Calculated properties

r²SCAN+rVV10 predicts that the reaction O-H* + (O)2Sn(NMe2)2* → (O)3Sn(NMe2)* + HNMe2 (later ligand exchange; following O-H* + Sn(NMe2)4 → O-Sn(NMe2)3* + HNMe2 and then O-H* + O-Sn(NMe2)3* → (O)2Sn(NMe2)2* + HNMe2; the grafted Sn is bonded to two O of the surface) on amorphous SiO2 with 4.1 OH per nm² (1.45 nm² cell) (remark: may be largely strain; one patch of a glass that a learned potential made) has a length of the new Sn-O bond in the product of 1.99 Å.